GGA-PBEsol run on MnNaRb2O4 [P21/m, monoclinic], (010) facet, 14.9 Å film finished: magnetic moment = 0.2 μB per atom
HSE06 hybrid DFT run on Cd2SSe [P-1, triclinic], bromine dopant on a sulfur site (site 1 of 2), 1 in 9 (remark: doubtful: it includes the strain energy of another functional's geometry) finished: energy of substitution = -0.2 eV
DFT-LDA run on Ti5S4 [I4/m, tetragonal], selenium dopant on a sulfur site, 1 in 12 finished: N(E) within ~0.4 eV of EF = 0.762 states/eV per atom
r2SCAN+D3(BJ)-ATM run on SnZnSc [Pnma, orthorhombic], (001) facet, 12.3 Å film finished: surface formation energy = 1.2 J/m2
r2SCAN meta-GGA run on Ni3CoFe [I4mm, tetragonal], (110) facet, 6.9 Å film finished: computed bandgap energy = 0.0 eV
GGA-PBEsol run on τ-MnAl [P4/mmm], Bi substituting for Mn, 1 in 16 finished: N(E) within ~0.4 eV of EF = 0.597 states/eV per atom, spin polarisation near the Fermi level = -34.90 %, total magnetization of the cell = 33.86 μ_B, maximum spin magnetic moment on a single atom = 2.491 μ_B
MS-B86bl run on InAuPd [R-3m, rhombohedral], (11-20) facet, 4.4 Å film finished: N(E) within ~0.2 eV of EF = 0.552 states/eV per atom
r2SCAN meta-GGA run on Ga14Se7BiTe13 [P1] finished: cell length a = 10.24 Å, lattice parameter b = 10.99 Å, unit-cell parameter c = 11.10 Å
GGA-PBEsol run on BaNb2O6 [C2/m] (remark: without LO-TO splitting) finished: highest phonon wavenumber at q = 0 (without LO–TO splitting) = 835 cm^-1
MACE-MPA-0 (machine-learned potential) run on VHfS2Se2 [C2/m, monoclinic], isolated sheet, 1 layer (remark: doubtful: it includes the strain energy of another functional's geometry) finished: formation energy per atom = -1.1 eV/atom
HSE06 hybrid DFT run on Hg2Cd3Te5 [Cm, monoclinic], neutral cadmium vacancy (site 2 of 3), 30-atom cell, from the pure elements (remark: doubtful: it includes the strain energy of another functional's geometry) finished: ΔEf = 3.2 eV
r2SCAN meta-GGA run on Ir3V [Pm-3m, cubic], magnesium dopant on a vanadium site, 25% Mg finished: cell length a = 3.822 Å, average distance from the impurity site to the 12 nearest atoms = 2.741 Å, relative change in mean atomic volume = 0.985 %
HSE06+D3 run on HgSe [Pnma, orthorhombic], isolated sheet, 3 layers finished: E_vac − E_CBM = 4.4 eV
r2SCAN meta-GGA run on SnPd14Sb [P4/mmm, tetragonal], neutral palladium vacancy (site 3 of 5), 32-atom cell, from the pure elements finished: ΔEf = 0.5 eV
r2SCAN+rVV10 run on MnGeCl4 [C2/m, monoclinic], isolated sheet, 1 layer finished: magnetic moment = 0.8 μB per atom
r2SCAN+D3(BJ) run on Ti2Pt3Pd3 [P63/mmc] finished: N(E) within ~0.4 eV of EF = 0.352 states/eV per atom
r2SCAN meta-GGA run on NiZr4Si4 [C2/m, monoclinic], neutral silicon vacancy (10-fold site), 27-atom cell (remark: doubtful: the average over energy may be far from the value at the Fermi level itself, and can even change the other way) finished: N(E) within ~0.4 eV of EF = 0.506 states/eV per atom
HISS run on Ni3Pt4Co2 [C2/m, monoclinic] finished: magnetic moment = 1.0 μB per atom
HSE06 hybrid DFT run on HgCd5SSe5 [R3, rhombohedral], neutral hydrogen interstitial, 24-atom cell, from the pure elements (remark: doubtful: it includes the strain energy of another functional's geometry) finished: ΔEf = 1.7 eV
M08-HX run on HfTi3O8 [Immm], neutral Hf-on-Ti antisite (site 1 of 2), 36-atom cell finished: computed maximum gap around the Fermi energy = 6.983 eV, computed energy of the lowest unoccupied state relative to the highest occupied state = 6.983 eV
HSE06 hybrid DFT run on Sn2ZrHfS8 [I-4m2, tetragonal], neutral tin vacancy (site 1 of 2), 24-atom cell finished: computed maximum gap around the Fermi energy = 1.071 eV, computed energy of the lowest unoccupied state relative to the highest occupied state = 1.071 eV
PET-OMAD-S (machine-learned potential) run on Sn2GeSi [Pm, monoclinic] (remark: without LO-TO splitting) finished: highest phonon wavenumber at q = 0 (without LO–TO splitting) = 346 cm^-1
optB88-vdW run on Pt4S3Te5 [P3m1, trigonal], neutral sulfur vacancy (site 2 of 3), 36-atom cell finished: N(E) within ~0.4 eV of EF = 0.388 states/eV per atom
rSCAN run on Al4GaInCdLa [P4mm, tetragonal] (remark: doubtful: it includes the strain energy of another functional's geometry) finished: formation energy per atom = -0.2 eV/atom